formula, symmetry, system, functional, remark, result
"hydroxylated monoclinic HfO2(-111), with 2.3 terminal OH and 2.3 bridging OH per nm²", -, "O atom (bonded to C) of intact adsorbed CO, coverage 0.76 per nm²", HSE06 ΔSCF on r²SCAN+rVV10 geometries, "not checked against measurements; less sure, as electrons probably drifted into a level that the hole pulls down", core-level O 1s binding-energy shift (relative to O bonded to C in gaseous CO) -1.82 eV
"InGaZnO4 (amorphous, quench rate = 270 K/ps)", -, "In atom (neighbours O at 2.13, 2.14, 2.14, 2.15, 2.39 and 2.57 Å; nearest metal Ga at 3.00 Å; 4.71 Å from the defect) at an O vacancy (charge +1; the missing O was bonded to 1 Ga and 2 Zn; nearest metals Ga at 1.6 Å, Zn at 2.0 Å, Zn at 2.4 Å, Ga at 2.7 Å and Ga at 2.7 Å)", r2SCAN meta-GGA, a learned potential made the glass; this form is never the stable one in HSE06, net s spin on the atom (in its PAW sphere) 0.002 electrons; net p spin on the atom (in its PAW sphere) 0.001 electrons; net d spin on the atom (in its PAW sphere) 0.000 electrons
beta-Si3N4, P63/m, "Al on Si's site next to C on N's site, charge 0, on the N site with 3 Si at 1.73 Å, atom: C with 1 N at 1.72 Å, 2 Si at 1.86 Å and 1 Al at 1.98 Å, part of the defect", r²SCAN ΔSCF, such values missed their lab check, core-level C 1s binding-energy shift (relative to C on Si's site at charge 0) -5.70 eV; initial-state part of the C 1s shift (relative to C on Si's site at charge 0) -5.45 eV; final-state (screening) part of the C 1s shift (relative to C on Si's site at charge 0) -0.25 eV
gaseous Ru(CH3C(CH2)C(CH2)CH2)(CO)3, -, -, ωB97X-D3(BJ), -, dipole moment 2.31 D
"amorphous mixed oxide of indium, gallium and zinc in the atomic proportions 1:1:2", -, "O atom (neighbours Ga at 1.86 Å (which has 4 O), Zn at 2.09 Å (3 O), In at 2.12 Å (6 O), Zn at 2.13 Å (4 O); 3.5 Å from the defect) at an O vacancy (charge 0; the missing O was bonded to 3 In and 1 Zn; nearest metals In at 1.8 Å, Zn at 1.8 Å, In at 2.2 Å, In at 2.9 Å and Zn at 3.7 Å)", HSE06 on r²SCAN geometries, "such values missed their lab check; a learned potential made the glass; the sign means little, as η is near 1", quadrupole coupling C_Q of ¹⁷O -2.19 MHz; field-gradient asymmetry η 0.79
"(2×1)-reconstructed Si(100) surface with one Si–OH and one Si–H per dimer, all Si–OH on the same side of the row", -, "N atom (in C11H24N3Zr; bonded to 2 C and Zr; accepting an H bond from O; one of 2 alike) of reacted ZrCp(NMe2)3 (turned into C11H24N3Zr (with H from the slab, on O)), at a coverage of 0.85/nm²", r²SCAN+rVV10, other products may be lower, shortest bond length N-C 1.45 Å; longest bond length N-C 1.46 Å; bond length N-Zr 2.18 Å; hydrogen-bond length from H to its acceptor (accepted from O) 1.60 Å; height above the adsorbate-free surface's top heavy atom 1.3 Å
interstitial C at the asymmetric 53° grain boundary (12 -10 -2 3)/(-4 -6 10 13) in hcp Ru, -, "site ranked 64 of 123 from the most stable by a learned potential, 0.77 solute atoms per nm²", RPBE, not checked against measurements, segregation energy from its most stable site in bulk Ru (negative if bound) -0.31 eV
a-InZnO (In:Zn = 1:5), -, "In atom (bonded to 5 O; 2.60 Å from the defect) at interstitial H (charge -1; as a hydroxyl; nearest metals Zn at 2.4 Å, Zn at 2.5 Å, In at 2.6 Å, Zn at 2.7 Å and In at 2.9 Å)", r2SCAN meta-GGA, "such values missed their lab check, which had only other elements; a learned potential made the glass; it may ionize in a larger cell; metals trap two of the electrons, and in HSE06 such forms are almost never as stable as charge +1", quadrupole coupling C_Q of ¹¹⁵In 183 MHz; field-gradient asymmetry η 0.62
adsorbed CH3CH2CH3 on Al/Sc-terminated Al3Sc(111), -, -, optB88-vdW//rev-vdW-DF2, the same calculation in rev-vdW-DF2 missed its lab check on binding energies, harmonic free energy of adsorption at 10 Pa (200 °C) 0.65 eV; harmonic free energy of adsorption at 10 Pa (300 °C) 0.86 eV; harmonic free energy of adsorption at 10 Pa (400 °C) 1.08 eV
Si(001)/SiO2 interface, -, "Si dangling bond (backed by three Si, a model of the Pb1 centre) with added Br near the interface, distance from interface 2 into the Si: 0.7 Å", HSE06 hybrid DFT, "one site in one model; the site was built around H, so may be tight; a lower structure may be missing; not checked against measurements", "passivation reaction energy (negative if exothermic) exchanging atoms with Br2 molecules (Fermi level at mid-gap of Si) -1.68 eV; passivation reaction energy (negative if exothermic) from HBr, releasing 1/2 H2 (Fermi level at mid-gap of Si) -1.13 eV"
Heusler Cu2HfAl, "Fm-3m, #225", relaxed using the r2SCAN functional, HSE06 hybrid DFT, -, ballistic conductance per area (across the (001) plane) 0.584 ×10¹⁵ S/m²; ballistic conductance per area (across the (110) plane) 0.625 ×10¹⁵ S/m²; ballistic conductance per area (across the (111) plane) 0.667 ×10¹⁵ S/m²
tellurium-doped 3C-SiC (F-43m) with [Te_Si] = 7.6×10²⁰ cm⁻³ (1.56% of that sublattice), -, "regularly spaced neutral dopants, constrained to the pristine r2SCAN cell, no SO coupling", LAK on r²SCAN geometries, the same calculation in HSE06 missed its lab check, optical effective mass (undoped host with as many electrons in rigid bands) 0.379 m_e; unscreened plasma energy (undoped host with as many electrons in rigid bands) 2.34 eV
"amorphous mixed oxide of indium, gallium and zinc in the atomic proportions 3:2:1", -, "Zn atom (bonded to 4 O at 1.94 to 2.13 Å), sample 1, generated by quenching, no defect introduced", r2SCAN meta-GGA, such values missed their lab check; a learned potential made the glass, quadrupole coupling C_Q of ⁶⁷Zn 26.6 MHz; field-gradient asymmetry η 0.47
an isolated pair of neutral Mg and Ta atoms, -, "lowest electronic state found, spin-unrestricted", scalar-relativistic r²SCAN, -, expectation value of S² (1.2 Å apart) 8.77; expectation value of S² (1.3 Å apart) 8.77; expectation value of S² (1.4 Å apart) 0.86; expectation value of S² (1.5 Å apart) 0.88; expectation value of S² (1.6 Å apart) 0.90; expectation value of S² (1.8 Å apart) 9.05
gas-phase DEA pathway from SnH2(OH) to the fragment anion OH⁻ and its neutral counterpart SnH2, -, -, CCSD(T)//ωB97X-D3(BJ), not checked against measurements, thermochemical threshold energy at 0 K 0.95 eV
"the aqueous conversion of [Ga(C3H6NO3)(H2O)4]²⁺ (octahedral, singlet, ligand bound by 1 amine N and 1 carboxyl O, protonated at alcohol O) to [Ga(C3H7NO3)(OH)(H2O)4]²⁺ (octahedral, singlet, ligand bound by 1 carboxyl O, protonated at alcohol O and amine N)", -, "balanced by liquid water; ligand, in any protonation state: L-serinate", r²SCAN-D4/SMD//B3LYP-D4 with no outer waters, not checked against measurements, standard Gibbs energy change at 25 °C 6.2 kJ/mol
isolated neutral Te–Hg diatomic system, -, "lowest electronic state found, relative to the separated-atom limit", scalar-relativistic MP2, not checked against measurements, interaction energy (1.5 Å apart) 38.45 eV; interaction energy (1.6 Å apart) 24.60 eV; interaction energy (1.8 Å apart) 9.603 eV; interaction energy (2 Å apart) 3.228 eV; interaction energy (2.2 Å apart) 0.697 eV; interaction energy (2.4 Å apart) -0.109 eV
wurtzite Al0.67Sc0.33N:O with 12.5% anion-site substitution and 4.17% of cation sites vacant for charge compensation, -, "zero external stress, random alloy modelled by one Al30Sc16N42O6 SQS", r²SCAN+rVV10, -, mean Born effective charge of Al (perpendicular to c) 2.62 e; mean Born effective charge of Al (along c) 2.72 e; mean Born effective charge of Sc (perpendicular to c) 3.07 e; mean Born effective charge of Sc (along c) 3.32 e; mean Born effective charge of N (perpendicular to c) -2.74 e; mean Born effective charge of N (along c) -2.82 e
perovskite superlattice with SrTiO3 and BaTiO3 layered parallel to the (111) plane, -, "2 and 2 cation planes in turn, stress-free, space group Cm, pseudocubic axes a ≤ b ≤ c, single domain at 0 K and fixed strain", DFT-LDA, "the same calculation in r2SCAN+rVV10 missed its lab check; seems to include a switch that may be irreversible; the cell is polar, so this may be a frozen ferroelectric's response; omits the quantum motion that keeps real SrTiO3 non-polar", "permittivity between fields of ±1 MV/cm (normal to the layers) 324; polarization induced by 1 MV/cm (normal to the layers, in the stiffer sense) 23.70 μC/cm²; energy density stored at 1 MV/cm (normal to the layers, in the stiffer sense) 6.15 J/cm³; polarization induced by 1 MV/cm (normal to the layers, in the softer sense) 33.45 μC/cm²; energy density stored at 1 MV/cm (normal to the layers, in the softer sense) 5.94 J/cm³"
vacuum-separated ZrO2 (100) slab containing 6 cation planes and constructed from the nonpolar orthorhombic structure (space group Pbcn), -, "indexed with a = 5.0 Å, b = 5.6 Å, c = 5.2 Å, clean slab biaxially strained by +3%", r²SCAN+rVV10, not checked against measurements; the Pbcn crystal isn't quite a minimum, "surface energy (mean of both faces, relative to the equally strained crystal) 1.99 J/m²; energy relative to the bulk monoclinic (P21/c) phase without strain 799.3 meV per cation; magnitude of the difference between its faces' vacuum levels 0.00 eV"
bare Mo(110) slab, -, "surface Mo atom (bonded to 10 Mo, and to F of the adsorbate; level with the adsorbate-free surface's top heavy atom; one of 5 alike) beside the adsorbed product of the step WF6 → WF5* + F*, at a coverage of 0.89/nm²", r²SCAN+rVV10, the product may have lower forms, shortest bond length Mo-Mo 2.65 Å; longest bond length Mo-Mo 3.13 Å; bond length Mo-F (to the adsorbate) 2.28 Å
"amorphous mixed oxide of indium, gallium and zinc in the atomic proportions 1:1:4", -, "Zn atom (bonded to 4 O; to 5 O without the defect; 3.62 Å from the defect) at an O vacancy (charge 0; the missing O was bonded to 1 In, 1 Ga and 1 Zn; nearest metals Ga at 1.4 Å, Zn at 1.5 Å, In at 2.8 Å, Ga at 3.3 Å and Zn at 3.5 Å)", r2SCAN meta-GGA, such values missed their lab check; a learned potential made the glass, quadrupole coupling C_Q of ⁶⁷Zn -8.6 MHz; field-gradient asymmetry η 0.47
surface reaction BH3(ads) + Cl(ads) → BH2(ads) + HCl(ads) on Rh(111) bearing 4.0 preadsorbed Cl per nm², -, cell cross-section 1.01 nm^2, r²SCAN+rVV10//rev-vdW-DF2, "the same calculation in rev-vdW-DF2 missed its lab check on clean surfaces' barriers; only an estimate, as no saddle converged; the slab's lower magnetic state isn't used; the clean surface's value is doubtful", "energy of the transition state less that on the clean surface, both relative to the gas 0.12 eV"
"dissociative electron ionisation of isolated Mo(PF3)5 (products: Mo(PF3)4, PF3⁺, 2 e⁻)", -, -, ωB97M-V//ωB97X-D3(BJ), not checked against measurements, thermochemical threshold energy at 0 K 13.03 eV
titanium disilicide, "Fddd, #70", "(011)-oriented surface, C54 structure, axes b < a < c, 16.7 Å slab, relaxed in the 1×1 cell, cut between atomic planes 2.08 Å apart, with Ti and Si outermost on both sides, for the Ti atom 1.95 Å below the outermost atom", r2SCAN meta-GGA, r2SCAN probably overstates the clean faces' magnetism, outward displacement from the bulk site 0.08 Å; lateral displacement from the bulk site 0.03 Å; Bader charge 1.23 e; shortest Ti-Si distance 2.563 Å
a-InZnO (In:Zn = 1:3), -, "In atom (neighbours O at 2.14, 2.17, 2.17, 2.23, 2.30 and 2.35 Å; nearest metal Zn at 3.06 Å; 4.6 Å from the defect) at an O vacancy (charge +1; the missing O was bonded to 1 In and 3 Zn; nearest metals Zn at 1.9 Å, Zn at 1.9 Å, Zn at 2.5 Å, In at 2.6 Å and In at 3.3 Å)", LAK on r²SCAN geometries, not checked against measurements; a learned potential made the glass; it may ionize in a larger cell; the isotropic part lacks core polarization; this form is never the stable one in HSE06, isotropic ¹¹⁵In hyperfine coupling 59.3 MHz; principal ¹¹⁵In hyperfine value (smallest in size) 58.5 MHz; principal ¹¹⁵In hyperfine value (middle in size) 58.8 MHz; principal ¹¹⁵In hyperfine value (largest in size) 60.6 MHz
gas-phase dissociative ionization e⁻ + PtMe2(cod) → PtMe(cod)⁺ + CH3 + 2 e⁻, -, "cod: 1,5-cyclooctadiene", PBE0-D3(BJ)//ωB97X-D3(BJ), not checked against measurements, thermochemical threshold energy at 0 K 8.84 eV
a-InGaO (In:Ga = 3:1), -, "In atom (bonded to 6 O at 2.13 to 2.36 Å), sample 2, generated by quenching, no defect introduced", LAK on r²SCAN geometries, "such values missed their lab check, which had only other elements; a learned potential made the glass", quadrupole coupling C_Q of ¹¹⁵In 187 MHz
reaction IrH(PF3)4(g) + 2 SiH3Cl(g) → IrSi(s) + 4 PF3(g) + SiCl2(g) + 7/2 H2(g), -, -, ωB97M-V with measured sublimation enthalpies and rev-vdW-DF2's formation energy of the solid, this method missed its lab check, reaction enthalpy at 298 K 2.27 eV
polar Pca2₁ phase of ZrO2 with 12.5 cat.% La and compensating vacancies on 3.12% of O sites, -, "(111) thin film under 0% epitaxial strain, equal biaxial, one Zr28La4O62 SQS supercell, single-domain, Cartesian 1 along the longest lattice vector of the polar cell, 3 along +P with fluorite as the zero of polarization", r²SCAN+rVV10, not checked against measurements; the polar phase is strongly distorted, "piezoelectric constant d33,f of a clamped film (along its normal) -0.03 pm/V"
gaseous ZnCl(O2CH)⁺, -, "doublet, rearranged, cation of: chloro(formato)zinc", ωB97X-D3(BJ), -, Hirshfeld charge on the Zn atom 0.76 e; Hirshfeld charge on the Cl atom -0.16 e; Hirshfeld spin population on the Zn atom 0.00; Hirshfeld spin population on the Cl atom 0.00
reaction Ti(CH3CH(CH3)O)3N* → Ti(CH3CH(CH3)O)3* + N* on N/Ti-terminated TiN(100), -, -, harmonic transition-state theory on optB88-vdW//rev-vdW-DF2, the same calculation in rev-vdW-DF2 missed its lab check on barriers; the saddle has no imaginary mode on a rigid slab; a lower minimum than the products' lies just after the saddle, "log10 of the backward rate constant in s⁻¹ (300 °C, per site at unit coverages) 11.9"